DFT results

formula, symmetry, case, theory, remark, result
Ac2LiNaO2Te2(001) surface, No. 129, -, "HSE06, as a correction to r²SCAN+rVV10", -, "IP (HSE06, most stable facet) 4.00 eV; HSE06 electron affinity 0.97 eV"
InNHF, P21, (100) surface, "HSE06, as a correction to r²SCAN+rVV10", -, "IP (HSE06, most stable facet) 7.55 eV; HSE06 electron affinity 4.63 eV"
Ba2O7Ta2(010) surface, No. 63, -, "HSE06, as a correction to r²SCAN", -, "IP (HSE06, most stable facet) 8.18 eV; HSE06 electron affinity 3.68 eV"
CsHS(001) surface, No. 52, -, "HSE06, as a correction to r²SCAN", about 0.3 eV more on a face of like energy, "IP (HSE06, most stable facet) 4.95 eV; HSE06 electron affinity 0.37 eV"
ordered CdSe0.75S0.25(010) surface, No. 31, -, "HSE06, as a correction to r²SCAN+rVV10", -, "IP (HSE06, most stable facet) 6.38 eV; HSE06 electron affinity 4.60 eV"
Cs4MgS3(100) surface, No. 2, -, "HSE06, as a correction to r²SCAN+rVV10", about 1.6 eV less on a face of like energy, "IP (HSE06, most stable facet) 3.94 eV; HSE06 electron affinity 0.50 eV"
AlBa2S4Tl(011) surface, No. 62, -, "HSE06, with the vacuum from r²SCAN+rVV10", -, "IP (HSE06, most stable facet) 5.95 eV"
Cd2S4Ti(101) surface, No. 121, -, "HSE06, as a correction to r²SCAN+rVV10", -, "IP (HSE06, most stable facet) 7.18 eV; HSE06 electron affinity 4.67 eV"
TlGe3TaO9, P-6c2, (0001) surface, "HSE06, with the vacuum from r²SCAN", -, "IP (HSE06, most stable facet) 7.41 eV"
PS4Sm(101) surface, No. 142, -, "HSE06, with the vacuum from r²SCAN", 4f levels left out, "IP (HSE06, most stable facet) 6.60 eV"
GeHgS4Zn(001) surface, No. 82, -, "HSE06, as a correction to r²SCAN+rVV10", about 1.3 eV more on a face of like energy, "IP (HSE06, most stable facet) 6.59 eV; HSE06 electron affinity 4.00 eV"
Al3P4S16Tl(110) surface, No. 81, -, "HSE06, as a correction to r²SCAN+rVV10", -, "IP (HSE06, most stable facet) 7.26 eV; HSE06 electron affinity 4.58 eV"
BBi3O9Te(11-20) surface, No. 173, -, "HSE06, with the vacuum from r²SCAN", -, "IP (HSE06, most stable facet) 6.78 eV; HSE06 electron affinity 2.76 eV"
Cs3CuF12Pb4(112) surface, No. 71, -, "HSE06, as a correction to r²SCAN", a learned potential puts a cut that couldn't be used 0.11 J/m² lower, "IP (HSE06, most stable facet) 5.10 eV; HSE06 electron affinity 1.27 eV"
K2LaTh5O11N, P21/m, (001) surface, "HSE06, as a correction to r²SCAN", -, "IP (HSE06, most stable facet) 1.49 eV; HSE06 electron affinity -2.57 eV"
wurtzite ClCu(10-10) surface, No. 186, -, "HSE06, as a correction to r²SCAN+rVV10", a learned potential puts a cut that couldn't be used 0.13 J/m² lower, "IP (HSE06, most stable facet) 6.32 eV; HSE06 electron affinity 3.83 eV"